CrMo3Fe2 (space group Amm2) | DFT-PBEsol | density of states within about 0.4 eV of the Fermi energy: 0.818 states/eV per atom | spin polarization P close to the Fermi level: -2.72 % | highest spin magnetic moment among all atomic sites: 2.228 Bohr magnetons
LuGaB2O5N (space group P1), far pair | DFT-HSE06 | calculated largest gap near E_F: 2.986 eV | calculated electronic gap between occupied and empty levels: 2.986 eV | cell spin magnetic moment: 2 Bohr magnetons | highest spin magnetic moment among all atomic sites: 0.508 Bohr magnetons | pair interaction energy (negative = attractive): -0.017 eV
MoWS2Se2 (space group P3m1), Sb_Se (next to 3 Mo), 1/8 substitution | DD-r2SCANH (remark: doubtful) | cell spin magnetic moment: 0.500 Bohr magnetons | highest spin magnetic moment among all atomic sites: 0.096 Bohr magnetons
lanthanum palladium germanide LaPd4Ge2 (space group P4_2/mnm), (001) surface plane, 9.8 Å thin film | MS-B86bl | E_vac − E_F: 3.75 eV
Sc2SiSe (space group R-3m) | DFT-PBEsol | formation energy per atom: -1.22 eV/atom
Pt3Na3K3SbTe5 (space group P1), distant dopant pair | DFT-r2SCAN (remark: doubtful: the reference from which the result counts may be unsound) | pair interaction energy (negative = attractive): -0.017 eV
RaCaScSbO6 (space group F-43m) | DFT-PBEsol (remark: doubtful) | electron band mass: 0.38 mₑ
CuHfGeSi (space group P4/nmm) | TASK | density of states within about 0.2 eV of the Fermi energy: 0.336 states/eV per atom
yttrium rhodium germanide YRhGe (space group Pnma) | DFT-PBEsol | formation energy per atom: -1.03 eV/atom
CaSb2F12 (space group C2), sheet, 2 layers | rVV10 | cleavage energy: 0.22 J m⁻²
CaMnF6 (space group C2/m), (100) surface, 3.9 Å film | DFT-PBEsol | ionization energy: 7.45 eV
La2Rh2Au intermetallic (space group P4/mbm), La_Au^×, relative to the pure elements, supercell of 30 atoms | PET-OMAD-S (machine-learned potential) | defect formation enthalpy ΔH_f: -0.20 eV
NaLiZnO2 (space group C2/m), (100) surface, 15.8 Å film | DFT-r2SCAN | ionization energy: 4.16 eV
InGeGaTe3 (space group P3m1), V_Te^× (next to 3 Ga and 3 In), relative to the pure elements, supercell of 24 atoms | MS0 (remark: doubtful: it includes the strain energy of another functional's geometry) | defect formation enthalpy ΔH_f: 1.33 eV
AcScTeO6 (space group P312), (11-20) surface, 5.4 Å film | DFT-HSE06 | ionization energy: 7.60 eV
WMo3Ru4 (space group P-6m2), (11-20) surface, 6.9 Å film | DFT-PBEsol (remark: doubtful) | density of states within about 0.2 eV of the Fermi energy: 1.153 states/eV per atom
MnCo5 intermetallic (space group P4/mmm), (101) surface plane, 11.9 Å thin film | DFT-HSE06 | density of states within about 0.2 eV of the Fermi energy: 0.237 states/eV per atom | spin polarization P close to the Fermi level: -1.15 % | highest spin magnetic moment among all atomic sites: 3.883 Bohr magnetons
RuCu6Ni2 intermetallic (space group Immm) | PBEsol+DMFT | largest screened d-shell local moment in the paramagnetic phase: 0.566 Bohr magnetons | maximum instantaneous local moment of a d shell: 1.536 Bohr magnetons | quasiparticle mass renormalization: 1.633
ScZrIn intermetallic, (100)-cut slab, thickness t ≈ 8 Å | DFT-r2SCAN | E_vac − E_F: 3.01 eV
MnFeIr6 intermetallic (space group P4/mmm) | DFT-r2SCAN | magnetic moment per atom: 0.73 μ_B/atom
Zn6Cd2S5Te3 (space group P3m1), O_i^×, 48-atom host supercell | DFT-HSE06 | calculated largest gap near E_F: 1.167 eV | calculated electronic gap between occupied and empty levels: 1.167 eV
Sn3S5Se (space group Cm) | r2SCAN+D3(BJ) (remark: doubtful) | electron band mass: 0.42 mₑ
CoTeS (space group P3m1) | rVV10 (remark: without LO-TO splitting) | top zone-centre optical mode: 285 cm^-1
yttrium orthotantalate (YTaO4) (space group Pmn2_1), (100) surface plane, 3.5 Å thin film | DFT-PBEsol | ionization energy: 5.96 eV
manganese aluminum oxide Mn2AlO6 (space group P-31m), (10-10) surface plane, 8.1 Å thin film | DFT-PBEsol | E_vac − E_F: 6.00 eV
MnFeNi14 (space group P4/mmm), neutral Ni vacancy (site 3 of 5), 32-atom cell | DFT-r2SCAN | mean radial displacement of the defect's first coordination shell (positive outward): -0.020 angstrom | greatest distance moved by any host atom: 0.024 angstrom
Ca4Pt3 (space group R-3m), neutral Ca vacancy (5-fold site), 28-atom cell | N12 | density of states within about 0.4 eV of the Fermi energy: 0.333 states/eV per atom
HgGa4Sb4Te (space group R3m), (11-20) surface, 4.4 Å film | DFT (LDA) | electron affinity: 4.07 eV
Sc6As2Se3S (space group C2) | DFT-r2SCAN | density of states within about 0.4 eV of the Fermi energy: 0.459 states/eV per atom | G_VRH: 55.49 GPa | Young's modulus (Voigt–Reuss–Hill average): 138.0 GPa | mixing energy relative to Sc3AsSe2 and Sc3AsS2 in the Immm structure: 1.357 meV/atom | Poisson's ratio ν_H in the Hill approximation: 0.244 | v_L (polycrystal): 5.862 km/s
monazite lanthanum orthophosphate, Cl_O (site 2 of 4), 1/16 substitution | optB88-vdW | cell spin magnetic moment: 1 Bohr magnetons | highest spin magnetic moment among all atomic sites: 0.249 Bohr magnetons
Th3P4-type La3Te4, S_Te, 1/16 substitution | DFT-PBEsol | substitutional energy: -0.62 eV
hafnium tin sulfide HfSnS4 (space group P3m1), Hf_Sn^× (site 1 of 2), 48-atom host supercell | PBE0 | calculated largest gap near E_F: 2.133 eV | calculated electronic gap between occupied and empty levels: 2.133 eV